formula	system	method	remark	highest occupied electronic level measured from that of the polar Pca2_1 structure, with energies lined up at the anions [eV]	CBM relative to the polar Pca21 phase's CBM, anion-aligned [eV]
antipolar orthorhombic Pbca Hf₀.₇₅Zr₀.₂₅O₂ with an uncompensated oxygen-vacancy concentration of 4.69% of O sites	fully relaxed, single Hf₂₄Zr₈O₆₁ SQS	HSE06 on r2SCAN+rVV10 geometries	not checked against measurements	-0.01	0.10
tetragonal P42/nmc Hf₀.₅Zr₀.₅O₂ with Ni substituting 9.38% of the cation sites and charge-compensating vacancies on 4.69% of the O sites	fully relaxed, single Zr₁₅Hf₁₄Ni₃O₆₁ SQS	HSE06 on r2SCAN+rVV10 geometries	not checked against measurements; the tetragonal cell is distorted, and is tetragonal only on average	-0.01	0.83
antipolar o-HfO₂ (Pbca) with Sn substituted at 25% of the cation sites	fully relaxed, single Hf₂₄Sn₈O₆₄ SQS	HSE06 on r2SCAN+rVV10 geometries	not checked against measurements	-0.08	-0.08
antipolar orthorhombic (Pbca) HfO2 with Sc on 6.25% of the cation sites, compensating vacancies on 1.56% of the O sites and uncompensated vacancies on 3.12% of the O sites	stress-free, one quasi-random Hf30Sc2O61 cell	HSE06 on r2SCAN+rVV10 geometries	not checked against measurements	-0.01	-0.11